Al6Sb5As (Cm) by PET-MAD-S 1.6 (machine-learned potential) => elastic Debye temperature 287.2 K
ScCu2O4 (I4_1/a, no. 88) by DFT (PBEsol) => volume 9.8 Å³/atom
Al7P4As3 (R3m, no. 160) by MACE-MPA-0 (machine-learned potential) => formation energy -0.56 eV/atom
Hg2Ge2Sb3P (C2, no. 5) by rSCAN => density of states within about 0.2 eV of the Fermi level 0.023 states/eV per atom
LiMgBN2 (I-4m2) by DFT (LDA) => volume 12.5 Å³/atom
U2PdC2 (I4/mmm, no. 139) by DFT (PBEsol) => volume 15.0 Å³/atom
ordered Zr0.5Ti0.5C (P-3m1, no. 164) by DFT (r2SCAN) => bulk modulus 241 GPa
tiemannite (mercuric selenide) by DFT (r2SCAN) => formation energy -0.26 eV/atom [expt.: formation enthalpy -60 kJ/mol (α, 298.15 K, third-law evaluation, gas flow vapour pressure)]
LaAg2AlPb (I4_1/amd, no. 141) by N12 (remark: doubtful: it includes the strain energy of another functional's geometry) => energy relative to the P4/mmm order -13.59 meV/atom
FeIr3Ga4 (Im-3m, no. 229) by DFT (LDA) => calculated band gap 0.00 eV
ZrScFe7 (Cm, no. 8) by DFT (PBEsol) => magnetic moment 1.44 μB/atom
ordered TaTe1.25S0.75 (Cm, no. 8) by rVV10 => volume 25.4 Å³/atom